Within DFT-PBEsol, zinc blende Zn0.67Mg0.33O doped with 16.7% Ca on the cation sites (unstressed, disorder represented by a single Zn24Mg16Ca8O48 quasirandom cell) (remark: not checked against measurements) is found to have a cell parameter a of 4.650 Å. The band of the O-H stretch of weakly hydrogen-bonded OH bonded to three La (the lower in wavenumber of 2 such; one mode per cell) at the reacting site before the step O-H* + HfCl4 → O-HfCl3* + HCl on hydroxylated hexagonal La2O3(0001), with 10.0 OH per nm² (1.2 nm² cell) was studied in DFT-PBEsol (remark: such values missed their lab check in r2SCAN+rVV10; one of several forms of this termination), where its harmonic vibrational wavenumber ν̃ equals 3501 cm-1. A Ga atom (bonded to 4 O at 1.79 to 1.95 Å) in indium gallium oxide (amorphous, 2 In per 1 Ga) (defect-free, melt-quenched sample 7) was studied in DFT-r2SCAN (remark: such values missed their lab check; a learned potential made the glass), where its ⁷¹Ga quadrupolar coupling constant C_Q equals 24.8 MHz and its η (EFG) equals 0.22. Within binary-encounter-Bethe (BEB) theory on G0W0 levels//ωB97X-D3(BJ), gaseous CF3CHF (name: 1,2,2,2-tetrafluoroethyl radical) (remark: not checked against measurements) is found to have an electron kinetic energy at the ionisation cross-section peak (E_peak) of 113 eV. Within PBEsol ΔSCF on r2SCAN+rVV10 geometries, a C atom (bonded to 3 H and N; one of 3 alike) of intact adsorbed AlH3(NMe3) on uncovered (110) face of molybdenum (surface coverage 0.89 nm⁻²) (remark: not checked against measurements; at best metastable, as a reacted form is lower; the hole is probably overscreened in this small cell; a charge-transfer final state, so the main line may lie higher) is found to have a core-level C 1s binding-energy shift (relative to C bonded to 3 H and N in gaseous AlH3(NMe3), after adding the adsorbate-free surface's work function) of 0.02 eV. Within binary-encounter-Bethe (BEB) theory on G0W0 levels//ωB97X-D3(BJ), gaseous TaHCl (name: chlorohydridotantalum) (remark: not checked against measurements; a ground state's spin is unsure) is found to have a total electron-impact ionization cross section at 8 eV of 0.0630 Å², a total electron-impact ionization cross section at 10 eV of 0.681 Å², a total electron-impact ionization cross section at 12 eV of 1.45 Å², a total electron-impact ionization cross section at 15 eV of 3.24 Å², a total electron-impact ionization cross section at 20 eV of 5.76 Å² and a total electron-impact ionization cross section at 30 eV of 8.51 Å². Within DFT-HSE06, a Si DB backed by three Si atoms near the Si(001)/Al2O3 interface (0.5 Å into the Si from interface 2, the lower (001) face of Si against Al2O3, total charge 0, reaction: among the atoms of Si• + HCl, a step that breaks O-H) (remark: one path at one site in one model; an end point may not be fully relaxed; the path dips below its end; not checked against measurements) is found to have a final-state energy relative to the isolated neutral dangling bond and gas-phase HCl of 0.59 eV. Within DFT-HSE06, a P vacancy defect (Vac_P) in GaP (total magnetic moment 0 μB for q = -1 and 1 μB for q = -2) (remark: one charge is never the lowest (negative U)) is found to have a configuration coordinate displacement ΔQ for the -1/-2 transition of 3.44 amu^½ Å and a max. atomic displacement, -1/-2 of 0.20 Å.